formula, symmetry, method, remark, result
CaGa2Se4, I422, PET-OMAD-S (machine-learned potential), -, elastic constant C44 23.75 GPa; Poisson's ratio (Hill average) 0.249; longitudinal speed of sound in a polycrystal 3.663 km/s; transverse speed of sound in a polycrystal 2.116 km/s; elastic Debye temperature 241.7 K
Ti3Cu4Ge2, P-62m, MACE-MPA-0 (machine-learned potential), -, elastic constant C44 79.73 GPa; Poisson's ratio (Hill average) 0.306; longitudinal speed of sound in a polycrystal 5.598 km/s; transverse speed of sound in a polycrystal 2.959 km/s; elastic Debye temperature 405.8 K
IrCo7, Fm-3m, HSE06 hybrid DFT, -, elastic constant C44 147.8 GPa; largest spin moment on one atom 2.159 μB; Poisson's ratio (Hill average) 0.258; longitudinal speed of sound in a polycrystal 5.346 km/s; transverse speed of sound in a polycrystal 3.055 km/s; elastic Debye temperature 439.5 K
AgZn2Al, I-4m2, HSE06 hybrid DFT, -, elastic constant C44 -1.94 GPa
Hf5W, P4/mmm, PET-OMat-S (machine-learned potential), -, elastic constant C44 33.61 GPa; Poisson's ratio (Hill average) 0.363; longitudinal speed of sound in a polycrystal 3.137 km/s; transverse speed of sound in a polycrystal 1.455 km/s; elastic Debye temperature 175.8 K
Ni3Zn3Ga, R-3m, DFT (PBEsol), -, elastic constant C44 43.34 GPa; Poisson's ratio (Hill average) 0.348; longitudinal speed of sound in a polycrystal 5.104 km/s; transverse speed of sound in a polycrystal 2.466 km/s; elastic Debye temperature 352.6 K
NaBrCl2, R-3m, r2SCAN meta-GGA, doubtful: it relaxed to a cell whose proportions differ from the given one's by over 8%, elastic constant C44 6.23 GPa
BaRhO6I, P312, MACE-MPA-0+D3(BJ) (machine-learned potential), -, elastic constant C44 31.81 GPa; Poisson's ratio (Hill average) 0.318; longitudinal speed of sound in a polycrystal 4.834 km/s; transverse speed of sound in a polycrystal 2.498 km/s; elastic Debye temperature 333.2 K
PbGe13, I-4m2, PET-OMat-S (machine-learned potential), -, elastic constant C44 43.08 GPa; Poisson's ratio (Hill average) 0.230; longitudinal speed of sound in a polycrystal 4.249 km/s; transverse speed of sound in a polycrystal 2.517 km/s; elastic Debye temperature 282.9 K
AlB3N3Sb, R3m, MACE-MPA-0 (machine-learned potential), -, elastic constant C44 18.31 GPa; Poisson's ratio (Hill average) 0.379
BeCd4Te5, I-4, PET-OMat-S (machine-learned potential), -, elastic constant C44 22.44 GPa; Poisson's ratio (Hill average) 0.311; longitudinal speed of sound in a polycrystal 3.308 km/s; transverse speed of sound in a polycrystal 1.732 km/s; elastic Debye temperature 179.8 K
Ta4FeCo, I422, EAM (force field), -, elastic constant C44 52.34 GPa; Poisson's ratio (Hill average) 0.356; longitudinal speed of sound in a polycrystal 3.882 km/s; transverse speed of sound in a polycrystal 1.834 km/s; elastic Debye temperature 245.3 K